DFT results

Q: What does DFT-PBEsol give for the (100) surface of Ni2Si in P4/nmm (8.5 Å film)?
A: The density of states N(E) averaged over approximately E_F ± 0.2 eV is 0.384 states/eV per atom.

Task: estimate the DFT (LDA) result for V in Im-3m, cubic.
Answer: density of states N(E) averaged over approximately E_F ± 0.2 eV 1.816 states/eV per atom and mean magnitude of the group velocity on the Fermi surface 3.943 10⁵ m/s